Simulation summary

Calculations on LiCu2VO4 (space group I-42m, tetragonal) with DFT-r2SCAN yield a net spin moment of 0.00 Bohr magnetons per atom. Calculations on DyTl3 (space group P4/mmm) with DFT-r2SCAN (remark: 4f moments left out) yield a net spin moment of 0.00 Bohr magnetons per atom. Calculations on LiBe2As2 (space group P-3m1, trigonal) with DFT-r2SCAN yield a net spin moment of 0.00 Bohr magnetons per atom. With r2SCAN+rVV10, we obtain for Na2ZnCl4 (space group I-42m) a net spin moment of 0.00 Bohr magnetons per atom. Calculations on LiBiI4 (space group P2/c, monoclinic) with r2SCAN+rVV10 yield a net spin moment of 0.00 Bohr magnetons per atom. Calculations on KSb5S8 (space group Pc, monoclinic) with r2SCAN+rVV10 yield a net spin moment of 0.00 Bohr magnetons per atom. Calculations on PrPtAs (space group P6_3/mmc, hexagonal) with r2SCAN+rVV10 (remark: 4f moments left out) yield a net spin moment of 0.00 Bohr magnetons per atom. With DFT-PBE, we obtain for KInTe2 (space group I4/mcm) a net spin moment of 0.00 Bohr magnetons per atom. Calculations on TlAlV2O8 (space group C2/m, monoclinic) with DFT-r2SCAN yield a net spin moment of 0.00 Bohr magnetons per atom. Calculations on Th3BeSi3H2 (space group P-62m) with DFT-r2SCAN yield a net spin moment of 0.00 Bohr magnetons per atom. With DFT-r2SCAN, we obtain for SrCd4Ge3 (space group P4/mmm) a net spin moment of 0.00 Bohr magnetons per atom. With DFT-r2SCAN, we obtain for TiNbSn (space group Pnma, orthorhombic) a net spin moment of 0.00 Bohr magnetons per atom. With DFT-r2SCAN, we obtain for LuTcB4 (space group Cmmm, orthorhombic) a net spin moment of 0.00 Bohr magnetons per atom. Calculations on LiPt2Zn (space group P-6m2, hexagonal) with DFT-r2SCAN yield a net spin moment of 0.00 Bohr magnetons per atom. With DFT-r2SCAN, we obtain for Rh2BeH2 (space group P4/mmm, tetragonal) a net spin moment of 0.00 Bohr magnetons per atom. Calculations on Hg4TaCl6 (space group Cmcm, orthorhombic) with r2SCAN+rVV10 yield a net spin moment of 0.00 Bohr magnetons per atom. Calculations on Ca2TiGeN4 (space group I-4) with DFT-r2SCAN yield a net spin moment of 0.00 Bohr magnetons per atom. Calculations on NiAs2 (space group C2/c, monoclinic) with r2SCAN+rVV10 yield a net spin moment of 0.00 Bohr magnetons per atom. With DFT-r2SCAN, we obtain for Zr2SnH (space group I4/mcm, tetragonal) a net spin moment of 0.00 Bohr magnetons per atom. Calculations on Nb2AuZn3 (space group R-3m, rhombohedral) with DFT-r2SCAN yield a net spin moment of 0.00 Bohr magnetons per atom. With DFT-r2SCAN, we obtain for KPtB (space group Cmce) a net spin moment of 0.00 Bohr magnetons per atom. Calculations on brucite Mg(OH)2 (space group P-3m1, trigonal) with r2SCAN+rVV10 yield a net spin moment of 0.00 Bohr magnetons per atom. Calculations on Mg3N2 (space group P-3m1, trigonal) with DFT-r2SCAN yield a net spin moment of 0.00 Bohr magnetons per atom. Calculations on TmPt4Al (space group I4/mmm, tetragonal) with DFT-PBEsol (remark: 4f moments left out) yield a net spin moment of 0.00 Bohr magnetons per atom.